Computed values

We ran RPBE//rev-vdW-DF2 on the surface reaction Ir(CH2CHCH2)3_ads → Ir(CH2CHCH2)2(CH2CHCH)_ads + H_ads on Ir(211) with 7.7 × 10¹⁴ cm⁻² of preadsorbed O (periodic surface cell of 1.82 square nanometres) (remark: it binds differently on the clean surface) and found that its ΔETS relative to the clean surface (gas-phase reference for both) is 4.91 eV. When the surface reaction H2O2(ad) → OOH(ad) + H(ad) on ethylbenzene-modified Mo(110) (1.7 molecules nm⁻²) (1.75 nm² cell, PhEt: ethylbenzene) is calculated with RPBE//rev-vdW-DF2 (remark: the search may have missed a lower arrangement of the layer; only an estimate, as no saddle converged; a reactant or product has no intact minimum; the clean surface's cell may differ in width; the clean surface's value is doubtful), the ΔETS relative to the clean surface (gas-phase reference for both) is 0.46 eV. We ran RPBE//rev-vdW-DF2 on the reaction Rh(CH2CHCHCH2)(Cp)* + O* → Rh(CH2CHCHCH)(Cp)* + OH* on Rh(111) precovered with 10.2 O per nm² (periodic surface cell of 1.57 square nanometres) (remark: only an estimate, as no saddle converged; the clean surface's cell may differ in width; it binds differently on the clean surface; the top lies below the separated reactants or products) and found that its ΔETS relative to the clean surface (gas-phase reference for both) is 0.97 eV. We ran RPBE//rev-vdW-DF2 on MoO2Br2(ads) → MoOBr2(ads) + O(ads) on Si-terminated tetragonal MoSi2(112), N(CH3)2-precovered at 4.0 nm⁻² (periodic surface cell of 1.24 square nanometres) (remark: the surface itself rearranges) and found that its ΔETS relative to the clean surface (gas-phase reference for both) is 1.52 eV. When the surface reaction of adsorbed Ti(CH3)Cl3 with adsorbed H, giving adsorbed Ti(CH3)Cl2 and HCl, on Si-terminated C54-TiSi2(111) carrying 17.6 pre-adsorbed H per nm² (periodic surface cell of 1.36 square nanometres) is calculated with optB88-vdW//rev-vdW-DF2 (remark: the same calculation in rev-vdW-DF2 missed its lab check on clean surfaces' barriers; the layer has a lower arrangement that the search missed; the barrier may be far too high, as the path may not begin at the reactant's lowest pose; the surface itself rearranges; the layer rearranges into a higher form than its reference, and a lower one may exist; the search may have missed a lower arrangement of the layer; may include a further rebuilding of the surface), the ΔETS relative to the clean surface (gas-phase reference for both) is 2.12 eV. We ran optB88-vdW//rev-vdW-DF2 on the reaction Ru(CH2CHCH2)2(cod)* + O* → Ru(CH2CHCH2)2* + cyclo[CH(O)CH2CH2CHCHCH2CH2CH]* on Ru(0001) precovered with 7.5 O per nm² (1.59 nm² cell, cod: 1,5-cyclooctadiene) (remark: the same calculation in rev-vdW-DF2 missed its lab check on clean surfaces' barriers; only an estimate, as no saddle converged; the clean surface's cell may differ in width; the clean surface's value is doubtful) and found that its ΔETS relative to the clean surface (gas-phase reference for both) is 2.35 eV. When the reaction AlH3(N(CH3)3)* → AlH3* + N(CH3)3* on Al-terminated RuAl(100) precovered with 1.9 dmbd per nm² (1.61 nm² cell, dmbd: 2,3-dimethylbutadiene) is calculated with rev-vdW-DF2 (remark: this method missed its lab check on clean surfaces' barriers; only an estimate, as no saddle converged; the clean surface's cell may differ in width), the ΔETS relative to the clean surface (gas-phase reference for both) is 0.36 eV. We ran optB88-vdW//rev-vdW-DF2 on the reaction H2O* + O* → 2 OH* on Si-terminated NbSi2(10-12) precovered with 13.7 O per nm² (periodic surface cell of 1.53 square nanometres) (remark: the same calculation in rev-vdW-DF2 missed its lab check on clean surfaces' barriers; the layer has a lower arrangement that the search missed; the surface itself rearranges; the layer rearranges into a higher form than its reference, and a lower one may exist; may include a further rebuilding of the surface; the barrier may be too low, as DFT didn't follow the whole path) and found that its ΔETS relative to the clean surface (gas-phase reference for both) is -0.56 eV. When the reaction AlH3(N(CH3)3)* → AlH2(N(CH3)3)* + H* on Al/Ir-terminated IrAl(110) precovered with 15.6 Ir per nm² (periodic surface cell of 1.02 square nanometres) is calculated with RPBE//rev-vdW-DF2 (remark: the clean surface's value is doubtful), the ΔETS relative to the clean surface (gas-phase reference for both) is -0.26 eV. When O loss from WOCl4* to form WCl4* and O* on the Si-terminated (112) facet of tetragonal-phase WSi2 already carrying 14.5 Si adatoms per nm² (periodic surface cell of 1.24 square nanometres) is calculated with optB88-vdW//rev-vdW-DF2 (remark: the same calculation in rev-vdW-DF2 missed its lab check on clean surfaces' barriers; the barrier may be too high, as the path starts above the reactants' lowest state; the saddle has no imaginary mode on a rigid slab; the search may have missed a lower arrangement of the layer; the clean surface was searched harder than the layer; further bonds break past the saddle), the ΔETS relative to the clean surface (gas-phase reference for both) is -0.07 eV. When the reaction Cu(dmap)2* → Cu(dmap)* + dmap* on Al-terminated θ-CuAl2(001) precovered with 16.4 H per nm² (1.83 nm² cell, dmap: 1-dimethylamino-2-propoxide) is calculated with RPBE//rev-vdW-DF2 (remark: the surface itself rearranges; the layer rearranges into a higher form than its reference, and a lower one may exist; may include a further rebuilding of the surface; the clean surface's value is doubtful; it binds differently on the clean surface; the top lies below the separated reactants or products), the ΔETS relative to the clean surface (gas-phase reference for both) is 1.74 eV. We ran optB88-vdW//rev-vdW-DF2 on the reaction SiH3CH3* → SiH2CH3* + H* on Si-terminated MnP-type RhSi(011) (axes b < a < c) precovered with 4.4 CH2CHCH2 per nm² (periodic surface cell of 1.58 square nanometres) (remark: the same calculation in rev-vdW-DF2 missed its lab check on clean surfaces' barriers; the barrier may be too high, as the path starts above the reactants' lowest state; the saddle is mainly another motion than the bond's breaking; it binds differently on the clean surface) and found that its ΔETS relative to the clean surface (gas-phase reference for both) is 0.97 eV. When the reaction AlCl3* → AlCl2* + Cl* on Al-terminated γ-TiAl(110) precovered with 4.4 N(CH3)2 per nm² (periodic surface cell of 1.37 square nanometres) is calculated with RPBE//rev-vdW-DF2 (remark: the saddle has no imaginary mode on a rigid slab; the layer rearranges into a higher form than its reference, and a lower one may exist; it binds differently on the clean surface), the ΔETS relative to the clean surface (gas-phase reference for both) is 2.10 eV. When *Al(CH3)3 decomposition to *Al(CH3)2 + *CH3 over the Al-terminated (110) facet of Al3Ta already covered by 5.7 I adatoms per nm² (periodic surface cell of 1.4 square nanometres) is calculated with optB88-vdW//rev-vdW-DF2 (remark: the same calculation in rev-vdW-DF2 missed its lab check on clean surfaces' barriers; only an estimate, as no saddle converged; it binds differently on the clean surface; the clean surface's value is doubtful), the ΔETS relative to the clean surface (gas-phase reference for both) is 0.42 eV. When the reaction Ni(CH2CHCH2)(Cp)* → Ni(CH2CHCH2)* + (Cp)* on Ni/Si-terminated NiSi(111) precovered with 2.6 H per nm² (periodic surface cell of 1.16 square nanometres) is calculated with rev-vdW-DF2 (remark: this method missed its lab check on clean surfaces' barriers; the barrier may be too high, as the path starts above the reactants' lowest state; the layer rearranges into a higher form than its reference, and a lower one may exist; the clean surface was searched harder than the layer; DFT didn't follow the whole path; the clean surface's value is doubtful), the ΔETS relative to the clean surface (gas-phase reference for both) is 0.90 eV. When the SiH2I2* → SiH2I* + I* reaction on CO-precovered (6.2 CO/nm²) RuSi(110) of CsCl type with Ru/Si termination (periodic surface cell of 0.97 square nanometres) is calculated with rev-vdW-DF2 (remark: this method missed its lab check on clean surfaces' barriers; the saddle has no imaginary mode on a rigid slab; the clean surface's value is doubtful), the ΔETS relative to the clean surface (gas-phase reference for both) is 1.92 eV. When dissociation of adsorbed SiH2Cl2 into SiH2Cl* and Cl* on Si-terminated CoSi2(111) bearing 1.3 ⁱPr-amd per nm² (1.49 nm² cell, iPr-amd: N,N'-diisopropylacetamidinate) is calculated with r2SCAN+rVV10//rev-vdW-DF2 (remark: the same calculation in rev-vdW-DF2 missed its lab check on clean surfaces' barriers; the clean surface was searched harder than the layer; the clean surface's cell may differ in width), the ΔETS relative to the clean surface (gas-phase reference for both) is 0.07 eV. When the reaction SiH2Cl2* → SiHCl2* + H* on Si-terminated PtSi(011) (axes b < a < c) precovered with 15.8 Si per nm² (periodic surface cell of 1.58 square nanometres) is calculated with r2SCAN+rVV10//rev-vdW-DF2 (remark: the same calculation in rev-vdW-DF2 missed its lab check on clean surfaces' barriers; the search may have missed a lower arrangement of the layer; it binds differently on the clean surface), the ΔETS relative to the clean surface (gas-phase reference for both) is 0.34 eV. When the reaction Ni(iPr-amd)2* → Ni(iPr-amd)* + iPr-amd* on Al/Ni-terminated NiAl(110) precovered with 2.4 CH3 per nm² (1.64 nm² cell, iPr-amd: N,N'-diisopropylacetamidinate) is calculated with RPBE//rev-vdW-DF2 (remark: the clean surface was searched harder than the layer; only an estimate, as no saddle converged; it binds differently on the clean surface), the ΔETS relative to the clean surface (gas-phase reference for both) is 0.63 eV. When the reaction Co(Me-amd)2* → Co(CH3NC(CH3)NCH2)(Me-amd)* + H* on Co/Si-terminated CoSi(100) precovered with 5.1 CH3 per nm² (1.56 nm² cell, Me-amd: N,N'-dimethylacetamidinate) is calculated with r2SCAN+rVV10//rev-vdW-DF2 (remark: the same calculation in rev-vdW-DF2 missed its lab check on clean surfaces' barriers; the clean surface was searched harder than the layer; the slab's lower magnetic state isn't used; may be bound too weakly, as this method favours another spin; it binds differently on the clean surface), the ΔETS relative to the clean surface (gas-phase reference for both) is 2.59 eV.